When InLa4SbSe2 (space group P2/m, no. 10) is calculated with SevenNet-l3i5 (machine-learned potential) (remark: without LO-TO splitting), the ω_max(Γ) is 145 cm^-1.
When Ge4Si5C3 (space group P3m1, no. 156) (-0.8% biaxial strain in the (0001) plane) is calculated with DFT-r2SCAN, the density of states within about 0.4 eV of the Fermi energy is 0.111 states/eV per atom, the elastic strain energy is 1.354 meV/atom and the average in-plane stress (σxx + σyy)/2 (tensile > 0) is -1.652 GPa.
We ran DFT-r2SCAN on LaSb2O4Cl (space group P4/mmm) and found that its hole effective mass (harmonic mean over directions) is 0.815 mₑ, its Hill-averaged shear modulus GH is 30.30 GPa, its modulus of elasticity (Hill average) is 80.41 GPa, its elastic stiffness coefficient c11 is 175.6 GPa and its elastic stiffness coefficient c12 is 82.94 GPa.
When ordered Mg0.25Cd0.75Te (space group Pc, no. 7) is calculated with DFT-HSE06, the calculated bandgap energy is 1.89 eV.
When ordered Ta0.5Nb0.5Co2 (space group P63mc, no. 186) (spins ferromagnetic) is calculated with DFT-PBEsol, the a-axis lattice constant is 4.696 angstrom, the c lattice constant is 7.654 angstrom, the mass per unit volume is 11.58 g cm⁻³ and the average distance from each atom to its closest neighbor is 2.470 angstrom.
When Fe5Ni6Ge (space group C2/m) is calculated with MACE-MPA-0 (machine-learned potential), the heat of formation is -0.09 eV atom⁻¹.
When La2YbO4I (space group P4/mmm, no. 123) is calculated with DFT-HSE06, the average volume per atom is 19.5 Å^3/atom.
When TaFePt2 (space group I4/mmm) (spins up-up-down) is calculated with DFT (LDA), the density of states within about 0.4 eV of the Fermi energy is 0.754 states/eV per atom, the spin polarization near the Fermi level is -12.78 %, the maximum atom-resolved spin moment is 2.183 μ_B and the total energy with respect to the ferromagnetically initialised state is 85.29 meV per Fe atom.
We ran DFT-HSE06 on Pb2AcNaS4 (space group Cccm, no. 66) and found that its heat of formation is -1.26 eV atom⁻¹.
We ran WC on Ti2ZrBa3O9 (space group Cmmm, no. 65) (at 6 GPa) and found that its me* is 0.56 mₑ.
We ran MS-B86bl on Ti2NbMn3 (space group P4/mmm) (remark: doubtful: it includes the strain energy of another functional's geometry) and found that its heat of formation is -0.21 eV atom⁻¹.
We ran DFT-PBEsol on TlF (space group Fm-3m, no. 225) and found that its calculated minimum direct band gap is 1.819 eV.
We ran DFT-PBEsol on Ga5IrHf (space group P4/mmm, no. 123) and found that its frequency of the lowest Γ-point optical mode (negative values denote imaginary frequencies) is 77.98 cm^-1.
We ran MGGAC on In2ScSe4 (space group R-3m, no. 166) and found that its density of states within about 0.2 eV of the Fermi energy is 0.499 states/eV per atom.
When Mn2Ni3Au3 (space group Pmmm) is calculated with DFT (LDA), the total magnetic moment per atom is 1.14 μB/atom.
When ZnSrSi2O6 (space group R-3, no. 148) is calculated with PBEsol+D3, the average volume per atom is 12.0 Å^3/atom.
We ran HSE06+D3 on La2GeCl2 (space group R-3m) (+1.6% biaxial strain in the (0001) plane) and found that its calculated minimum direct band gap is 1.075 eV, its hole effective mass (harmonic mean over directions) is 0.734 mₑ, its elastic strain energy is 4.379 meV/atom and its average in-plane stress (σxx + σyy)/2 (tensile > 0) is 1.444 GPa.
When GaMnSc (space group P4/nmm, no. 129) is calculated with DFT-PBEsol, the bulk modulus K is 95 GPa.
We ran PET-OMat-S (machine-learned potential) on Al5InP3Sb3 (space group P3m1, no. 156) (+1.6% biaxial strain in the (0001) plane) and found that its average volume per atom is 26.7 Å^3/atom.
We ran WC on SrP6 (space group Pm-3m) and found that its density of states within about 0.2 eV of the Fermi energy is 0.388 states/eV per atom.
When Ir5Ta4P5 (space group I-4, no. 82) (at 6 GPa) is calculated with DFT-r2SCAN, the average volume per atom is 17.4 Å^3/atom.
When BiCu2Sr2Sb (space group P-4m2, no. 115) is calculated with DFT-HSE06, the bulk modulus K is 46 GPa.
We ran rMS-RPBEl on AlAg2O4 (space group I41/a, no. 88) and found that its calculated bandgap energy is 0.00 eV.
We ran TASK on Co3MoB2 (space group P6/mmm, no. 191) and found that its calculated bandgap energy is 0.00 eV.